Simulation summary

| crystal | space group | case | method | remark | result |
|---|---|---|---|---|---|
| orthorhombic TiNi2CuAl2 | Amm2 | - | DFT-r2SCAN | - | formation energy -0.43 eV/atom |
| cubic YFeF6(001) | Fm-3m | 12.3 Å slab | PBEsol+SOC | doubtful: it includes the strain energy of another functional's geometry | surface energy 0.57 J/m2 |
| NiAs-type TiSe | P63/mmc | I substituting for Se, 1 in 18 | DFT-r2SCAN | - | substitution energy 2.34 eV |
| Ag6TeO6 | R-3 | (11-20) surface, 5.1 Å film | DFT-PBEsol | - | surface energy 0.52 J/m2 |
| tetragonal Sc3ZnAl2(110) | P4/mmm | 9.3 Å slab | DFT-HSE06 | - | calculated band gap 0.00 eV |
| monoclinic Mn3FeB2C2 | Pm | - | DFT-r2SCAN | - | density 6.421 g/cm³; mean distance to the nearest neighbour 1.915 Å; lattice constant a 4.181 Å; lattice constant b 2.803 Å; lattice constant c 5.877 Å; β of the conventional cell 90.19 ° |
| vacancy-ordered double perovskite Rb2ZrCl6 | - | - | sX-LDA | - | calculated band gap 4.62 eV |
| trigonal AlGeO3(11-20) | P-31m | 9.7 Å slab | DFT-r2SCAN | - | surface energy 1.61 J/m2 |
| monoclinic Hg3Zn3Se3STe2 | Cm | - | Stillinger-Weber (force field) | - | shear modulus (Hill average) 23.62 GPa; Young's modulus (Hill average) 62.82 GPa; highest zone-centre vibration of the computed cell 408.5 cm⁻¹; energy of mixing from Hg3Zn3Se4Te2 and Hg3Zn3S4Te2 in the Cm structure -2.709 meV/atom; Poisson's ratio (Hill average) 0.330; longitudinal speed of sound in a polycrystal 3.682 km/s |
| tetragonal Zn3Se2Te(100) | I-4m2 | 4.1 Å slab | DFT-HSE06 | - | electron affinity 3.02 eV |
| monoclinic ZrPt2S2Se4 | Cm | - | HSE06+D3(BJ) | - | calculated widest gap near the Fermi level 0.847 eV; calculated gap between filled and empty levels 0.847 eV |
| VCdI4 | - | 2D form | DFT-r2SCAN | - | electron affinity 4.06 eV |